{"formula": "SrCsF3", "sg": "P4/mbm, tetragonal", "case": "neutral Sr-on-Cs antisite defect (Sr(Cs)), calculated in a cell of 40 atoms", "xc": "r²SCAN", "average displacement of first-nearest-neighbor atoms away from the defect site [Å]": -0.321, "maximum host-atom displacement Δr_max [Å]": 0.750}
{"formula": "BiGaO3", "sg": "P21/c", "case": "(001) surface, 11.3 Å film", "xc": "HSE06", "electron affinity (EA) [eV]": 2.22}
{"formula": "Al4CoRhRu2(11-20) surface", "sg": "R3m, rhombohedral", "case": "film thickness 4.2 Å", "xc": "HSE06", "workfunction [eV]": 4.65}
{"formula": "CrTe2I", "sg": "C2/m, monoclinic", "case": "neutral Cr-site vacancy (V(Cr)), 24-atom supercell, elemental reference states", "xc": "PET-OMat-S+D3(BJ) (machine-learned potential)", "ΔEf [eV]": 1.72}
{"formula": "CdNaK2F6", "sg": "I4/m, tetragonal", "xc": "PBEsol", "remark": "doubtful: the average over energy may be far from the value at the Fermi level itself, and can even change the other way", "mean density of states in a window of roughly ±0.4 eV centred on EF [states/eV per atom]": 0.566}
{"formula": "Ga2ZnMg3P2N8", "sg": "P1, triclinic", "xc": "r²SCAN", "hole eff. mass (directional harmonic avg.) [m_e]": 1.336, "isotropic shear modulus μ (Hill approximation) [GPa]": 95.49, "aggregate Young's modulus Y (VRH) [GPa]": 242.9, "energy of mixing ΔE_mix (reference states: Mg2GaPN4 and Zn2GaPN4, both in space group Pmn21) [meV per atom]": -1.930, "ν_VRH": 0.272, "longitudinal sound velocity vl (polycrystalline) [km s⁻¹]": 8.409}
{"formula": "Sc2La2Sb2P(100) surface", "sg": "I4/mmm, tetragonal", "case": "film thickness 4.8 Å", "xc": "HSE06", "theoretical electronic band gap [eV]": 0.00}
{"formula": "SnGe6Se3Te4", "sg": "Cm, monoclinic", "case": "neutral Ge-on-Se antisite defect (Ge(Se)) (site 1 of 3), 56-atom supercell, elemental reference states", "xc": "HSE06", "remark": "doubtful: it includes the strain energy of another functional's geometry", "ΔEf [eV]": 1.87}
{"formula": "CsVMo2O8", "case": "(10-10) film, about 15 Å thick, with Cr for the outermost Mo", "xc": "PBEsol", "magnetic moment [μB per atom]": 0.17}
{"formula": "Sm3LaN4", "sg": "Pm-3m, cubic", "xc": "HSE06", "maximum local spin moment [μB]": 4.980}
{"formula": "TiNa4O4", "sg": "P-1, triclinic", "case": "neutral Na-site vacancy (V(Na)) (site 3 of 4), calculated in a cell of 36 atoms", "xc": "PBEsol", "total spin magnetic moment of the cell [μB]": 1, "maximum local spin moment [μB]": 0.143}
{"formula": "2H-MoS2", "sg": "P63/mmc, hexagonal", "xc": "HSE06+D3(BJ)", "theoretical largest gap near EF [eV]": 1.456, "theoretical E_LUMO − E_HOMO [eV]": 1.456}
{"formula": "A-type Y2O3", "case": "Er atom occupying an Y lattice site (Er(Y)), 1-in-12 replacement", "xc": "SevenNet-0 (machine-learned potential)", "substitutional energy [eV]": -0.21}
{"formula": "HfCu2Se2Te(110) surface", "sg": "C2/m, monoclinic", "case": "film thickness 11.5 Å", "xc": "HSE06", "mean nearest-neighbor separation [Å]": 2.454, "film thickness (nucleus to nucleus) [Å]": 12.01, "shortest nearest-neighbor distance [Å]": 2.362}
{"formula": "CuFeHf2", "sg": "Fm-3m, cubic", "case": "neutral Cu-site vacancy (V(Cu)), calculated in a cell of 32 atoms", "xc": "r2SCAN+rVV10", "mean density of states in a window of roughly ±0.4 eV centred on EF [states/eV per atom]": 0.694, "spin polarization around the Fermi energy [%]": -6.39, "total spin magnetic moment of the cell [μB]": 2.115, "maximum local spin moment [μB]": 1.624}
{"formula": "CuZrGeAs(100) surface", "sg": "P4/nmm, tetragonal", "case": "film thickness 3.7 Å", "xc": "PBEsol", "surface energy γ [J/m²]": 1.51}
{"formula": "CuCo5", "sg": "P-6m2, hexagonal", "xc": "PBEsol", "K0 [GPa]": 228}
{"formula": "AlRh5(010) surface", "sg": "Cmmm, orthorhombic", "case": "film thickness 11.4 Å", "xc": "PBEsol", "workfunction [eV]": 5.01}
{"formula": "YZnGa2", "sg": "P4/mmm", "case": "Lu substituting for Y, 1 in 8", "xc": "r2SCAN+SOC", "remark": "doubtful: it includes the strain energy of another functional's geometry", "substitutional energy [eV]": 0.09}
{"formula": "TlPdF3", "sg": "Pm-3m", "case": "In substituting for Tl, 1 in 8", "xc": "r²SCAN", "mean density of states in a window of roughly ±0.4 eV centred on EF [states/eV per atom]": 0.277}
{"formula": "RuV2", "case": "film with its surfaces parallel to the (0001) planes, approximately 13 Å thick, {111} in cubic notation", "xc": "vdW-DF3-opt2", "theoretical electronic band gap [eV]": 0.00}
{"formula": "Sr3Al3Ge2NbO14", "sg": "P321, trigonal", "xc": "HSE06", "theoretical electronic band gap [eV]": 5.56}
{"formula": "Cu2MgSrSi2", "sg": "P-3m1, trigonal", "case": "neutral Cu-on-Mg antisite defect (Cu(Mg)), 24-atom supercell, elemental reference states", "xc": "r²SCAN", "ΔEf [eV]": 0.81}
{"formula": "SnAg2RaSe4(010) surface", "sg": "I222, orthorhombic", "case": "film thickness 11.3 Å", "xc": "PBEsol", "electron affinity (EA) [eV]": 4.10}
{"formula": "A15 Mo3Si", "sg": "Pm-3n, cubic", "xc": "r2SCAN-L", "mean density of states in a window of roughly ±0.4 eV centred on EF [states/eV per atom]": 0.489}
{"formula": "bct Sn(101) surface", "sg": "I4/mmm, tetragonal", "case": "film thickness 10.3 Å", "xc": "HSE06", "remark": "doubtful", "mean density of states in a window of roughly ±0.2 eV centred on EF [states/eV per atom]": 0.468}
{"formula": "Cd2MgS3", "case": "film with its surfaces parallel to the (10-10) planes, approximately 10 Å thick, {211} in cubic notation", "xc": "LDA", "electron affinity (EA) [eV]": 4.84}
{"formula": "Sn2MnTe4", "sg": "C2/m", "case": "(100) surface, 13.5 Å film", "xc": "r²SCAN", "remark": "doubtful: it includes the strain energy of another functional's geometry", "surface energy γ [J/m²]": 0.23}
{"formula": "GaTi3(100) surface", "sg": "Pmmn, orthorhombic", "case": "film thickness 9.2 Å", "xc": "r2SCAN+rVV10+SOC", "mean density of states in a window of roughly ±0.2 eV centred on EF [states/eV per atom]": 1.071}
{"formula": "IrK2O4(001) surface", "sg": "C2/m, monoclinic", "case": "film thickness 11.6 Å", "xc": "PBEsol", "workfunction [eV]": 3.11}
{"formula": "ZrPt6Zn5", "sg": "C2/m", "case": "neutral Pt vacancy (next to 4 Pt, 7 Zn and 1 Zr), 36-atom cell, from the pure elements", "xc": "HSE06", "remark": "doubtful: it includes the strain energy of another functional's geometry", "ΔEf [eV]": 2.06}
{"formula": "PbSe2(110) surface", "sg": "Pa-3, cubic", "case": "film thickness 10.1 Å", "xc": "PBEsol", "mean nearest-neighbor separation [Å]": 2.581, "film thickness (nucleus to nucleus) [Å]": 8.401, "shortest nearest-neighbor distance [Å]": 2.359}